DFT results

When Be6Si5O12 (No. 217) is calculated with r2SCAN, the rigidity modulus is 102 GPa and the Young's modulus (Y) is 257 GPa. When Dy2ZnTiO6 (Pm) is calculated with r2SCAN, the rigidity modulus is 56 GPa and the Young's modulus (Y) is 148 GPa. When Au5HgSi (No. 123) is calculated with r2SCAN, the rigidity modulus is 19 GPa and the Young's modulus (Y) is 55 GPa. When BaPb3Dy2Ta2O12 (No. 4) is calculated with r2SCAN, the rigidity modulus is 59 GPa and the Young's modulus (Y) is 152 GPa. When A15 Mo3Ir is calculated with PBEsol, the rigidity modulus is 120 GPa and the Young's modulus (Y) is 319 GPa. We ran r2SCAN+rVV10 on Bi2O2ICl2 (P-1) and found that its rigidity modulus is 15 GPa and its Young's modulus (Y) is 39 GPa. When LiCa2Ga2N2F (No. 139) is calculated with r2SCAN, the rigidity modulus is 50 GPa and the Young's modulus (Y) is 123 GPa. When SmCuO3 (No. 167) is calculated with r2SCAN+U, the rigidity modulus is 88 GPa and the Young's modulus (Y) is 228 GPa. When CaLaY2 (No. 166) is calculated with r2SCAN, the rigidity modulus is 16 GPa and the Young's modulus (Y) is 40 GPa. When Au3AsS3 (R3c) is calculated with r2SCAN+rVV10, the rigidity modulus is 13 GPa and the Young's modulus (Y) is 35 GPa. When In4Ga3Al3O12N2 (No. 187) is calculated with r2SCAN, the rigidity modulus is 93 GPa and the Young's modulus (Y) is 243 GPa. We ran r2SCAN on Sc3As2Te (No. 194) and found that its rigidity modulus is 56 GPa and its Young's modulus (Y) is 138 GPa. When Mg2TiCl6 (No. 58) is calculated with r2SCAN+U+rVV10, the rigidity modulus is 24 GPa and the Young's modulus (Y) is 61 GPa. We ran r2SCAN on SrAgInP2 (No. 156) and found that its rigidity modulus is 29 GPa and its Young's modulus (Y) is 73 GPa. When AlTiSbO6 (No. 102) is calculated with r2SCAN, the rigidity modulus is 128 GPa and the Young's modulus (Y) is 322 GPa. We ran r2SCAN on LiGe (No. 141) and found that its rigidity modulus is 32 GPa and its Young's modulus (Y) is 80 GPa. We ran r2SCAN on LiPd2Cu2 (No. 166) and found that its rigidity modulus is 38 GPa and its Young's modulus (Y) is 104 GPa. We ran r2SCAN+D4 on AsOCl (No. 19) and found that its rigidity modulus is 7 GPa and its Young's modulus (Y) is 17 GPa. We ran r2SCAN on Rb2UWSb2O12 (No. 3) and found that its rigidity modulus is 21 GPa and its Young's modulus (Y) is 56 GPa. We ran PBEsol on pyrochlore Lu2Ti2O7 and found that its rigidity modulus is 106 GPa and its Young's modulus (Y) is 271 GPa. We ran r2SCAN on Zr3Nb3C (Fd-3m) and found that its rigidity modulus is 38 GPa and its Young's modulus (Y) is 104 GPa. When Sc17CO6N10 (No. 12) is calculated with r2SCAN, the rigidity modulus is 156 GPa and the Young's modulus (Y) is 373 GPa. We ran r2SCAN on PbSeO3 (P41) and found that its rigidity modulus is 15 GPa and its Young's modulus (Y) is 40 GPa. When MgRhIn (No. 131) is calculated with r2SCAN, the rigidity modulus is 50 GPa and the Young's modulus (Y) is 128 GPa. We ran r2SCAN+U on Ni3PdPt2O9 (No. 147) and found that its rigidity modulus is 81 GPa and its Young's modulus (Y) is 214 GPa. We ran r2SCAN+rVV10 on ZnSeO4 (No. 82) and found that its rigidity modulus is 6 GPa and its Young's modulus (Y) is 17 GPa. When Zr2NbBeB5 (P3m1) is calculated with r2SCAN, the rigidity modulus is 228 GPa and the Young's modulus (Y) is 520 GPa. When Sc2SiS (No. 141) is calculated with r2SCAN, the rigidity modulus is 58 GPa and the Young's modulus (Y) is 143 GPa. When BiAsO4 (No. 141) is calculated with r2SCAN, the rigidity modulus is 36 GPa and the Young's modulus (Y) is 98 GPa. We ran PBEsol on NaCaN4 (No. 123) and found that its rigidity modulus is 32 GPa and its Young's modulus (Y) is 81 GPa. When Zr3B4S (No. 194) is calculated with r2SCAN, the rigidity modulus is 182 GPa and the Young's modulus (Y) is 424 GPa. We ran r2SCAN on CuSi2O5 (No. 58) and found that its rigidity modulus is 28 GPa and its Young's modulus (Y) is 65 GPa.